First-principles data

formula & system & theory & remark & result \\
\hline
amorphous InGaZnO4 (cooled at 270 K/ps) & O atom (bonded to 1 In, 1 Ga and 1 Zn; to 2 In, 1 Ga and 1 Zn without the defect; 3.58 Å from the defect) at an O vacancy holding two H (charge +2; as one H on metal and a hydroxyl; the missing O was bonded to 2 Ga and 1 Zn; nearest metals Ga at 1.8 Å, Zn at 1.9 Å, Ga at 2.4 Å, In at 2.8 Å and Zn at 3.6 Å) & HSE06 on r2SCAN geometries & such values missed their lab check; a learned potential made the glass; includes a lasting rearrangement of the glass & electric quadrupole coupling constant C_Q of the O-17 nucleus 4.56 MHz \\
non-crystalline In–Ga–Zn oxide with [In]:[Ga]:[Zn] = 2:1:2 & O atom (bonded to 1 In, 2 Ga and 1 Zn; 3.40 Å from the defect) at an O vacancy holding one H (charge +1; as H on metal; the missing O was bonded to 2 In, 1 Ga and 1 Zn; nearest metals Zn at 1.9 Å, In at 2.2 Å, Ga at 2.4 Å, In at 2.6 Å and Zn at 3.1 Å) & HSE06 on r2SCAN geometries & such values missed their lab check; a learned potential made the glass & electric quadrupole coupling constant C_Q of the O-17 nucleus -3.54 MHz \\
non-crystalline In–Ga–Zn oxide with [In]:[Ga]:[Zn] = 1:3:6 & O atom (bonded to 2 Ga and 2 Zn; 3.25 Å from the defect) at an O vacancy holding two H (charge +2; as one H on metal and a hydroxyl; the missing O was bonded to 1 In, 1 Ga and 2 Zn; nearest metals Ga at 1.9 Å, Zn at 2.0 Å, Zn at 2.2 Å, In at 3.1 Å and Ga at 3.5 Å) & LAK on r2SCAN geometries & such values missed their lab check; a learned potential made the glass & electric quadrupole coupling constant C_Q of the O-17 nucleus 2.66 MHz \\
amorphous Ga$_2$O$_3$ (a-Ga$_2$O$_3$) & O atom (bonded to 3 Ga; to 2 Ga without the defect; 2.27 Å from the defect) at interstitial H (charge -1; as H on metal; nearest metals Ga at 1.5 Å, Ga at 1.9 Å, Ga at 2.9 Å, Ga at 3.2 Å and Ga at 3.3 Å) & HSE06 on r2SCAN geometries & such values missed their lab check; a learned potential made the glass; usually not the lowest form at this charge & electric quadrupole coupling constant C_Q of the O-17 nucleus 5.85 MHz \\
amorphous In-Ga-Zn oxide (In:Ga:Zn = 5:1:6) & O atom (bonded to 2 In and 2 Zn; 3.32 Å from the defect) at interstitial H (charge -1; as a hydroxyl; nearest metals In at 2.5 Å, In at 2.6 Å, Zn at 2.6 Å, Zn at 2.7 Å and In at 2.9 Å) & LAK on r2SCAN geometries & such values missed their lab check; a learned potential made the glass; it may ionize in a larger cell; metals trap two of the electrons, and in HSE06 such forms are almost never as stable as charge +1; includes a lasting rearrangement of the glass; the sign means little, as η is near 1 & electric quadrupole coupling constant C_Q of the O-17 nucleus 2.50 MHz \\
non-crystalline In–Ga–Zn oxide with [In]:[Ga]:[Zn] = 1:1:4 & O atom (bonded to 1 Ga and 3 Zn; 3.63 Å from the defect) at an O vacancy holding two H (charge 0; as two H on metals; the missing O was bonded to 2 Ga and 1 Zn; nearest metals Zn at 1.9 Å, Ga at 1.9 Å, Ga at 2.1 Å, Ga at 3.0 Å and Ga at 3.1 Å) & HSE06 on r2SCAN geometries & such values missed their lab check; a learned potential made the glass; includes a lasting rearrangement of the glass & electric quadrupole coupling constant C_Q of the O-17 nucleus 3.10 MHz \\
non-crystalline In-Ga oxide of metal composition In:Ga = 1:1 & O atom (bonded to 2 In and 1 Ga at 1.84 to 2.20 Å), quenched, defect-free, sample ID 3 & LAK on r2SCAN geometries & such values missed their lab check; a learned potential made the glass & electric quadrupole coupling constant C_Q of the O-17 nucleus 4.51 MHz \\
amorphous In-Ga-Zn oxide (In:Ga:Zn = 1:3:2) & O atom (bonded to 3 Ga at 1.87 to 1.90 Å), defect-free, quenched sample 7 & r²SCAN & such values missed their lab check; a learned potential made the glass & electric quadrupole coupling constant C_Q of the O-17 nucleus 6.26 MHz; quadrupolar asymmetry 0.12 \\
non-crystalline In–Ga–Zn oxide with [In]:[Ga]:[Zn] = 2:2:1 & O atom (bonded to 1 In and 2 Ga at 1.88 to 2.16 Å), quenched, defect-free, sample ID 8 & r²SCAN & such values missed their lab check; a learned potential made the glass & electric quadrupole coupling constant C_Q of the O-17 nucleus 4.86 MHz; quadrupolar asymmetry 0.13 \\
non-crystalline In–Ga–Zn oxide with [In]:[Ga]:[Zn] = 10:1:1 & O atom (bonded to 3 In and 1 Zn; 3.07 Å from the defect) at an O vacancy holding one H (charge +1; as H on metal; the missing O was bonded to 4 In; nearest metals In at 2.0 Å, In at 2.3 Å, In at 2.6 Å, In at 2.7 Å and Ga at 3.4 Å) & HSE06 on r2SCAN geometries & such values missed their lab check; a learned potential made the glass & electric quadrupole coupling constant C_Q of the O-17 nucleus 3.79 MHz \\
non-crystalline In–Ga–Zn oxide with [In]:[Ga]:[Zn] = 2:1:1 & O atom (bonded to 1 In and 2 Ga; 2.93 Å from the defect) at an O vacancy (charge +2; the missing O was bonded to 2 In and 2 Zn; nearest metals Zn at 2.2 Å, Zn at 2.4 Å, In at 2.5 Å, In at 2.7 Å and Ga at 2.9 Å) & HSE06 on r2SCAN geometries & such values missed their lab check; a learned potential made the glass; includes a lasting rearrangement of the glass; the sign means little, as η is near 1 & electric quadrupole coupling constant C_Q of the O-17 nucleus 4.92 MHz \\
non-crystalline In–Ga–Zn oxide with [In]:[Ga]:[Zn] = 3:1:2 & O atom (bonded to 2 In, 1 Ga and 1 Zn; to 1 In, 1 Ga and 1 Zn without the defect; 3.13 Å from the defect) at an O vacancy (charge +2; the missing O was bonded to 4 In; nearest metals In at 2.0 Å, In at 2.3 Å, In at 2.4 Å, In at 2.4 Å and Ga at 3.3 Å) & LAK on r2SCAN geometries & such values missed their lab check; a learned potential made the glass; includes a lasting rearrangement of the glass; the sign means little, as η is near 1 & electric quadrupole coupling constant C_Q of the O-17 nucleus -2.18 MHz \\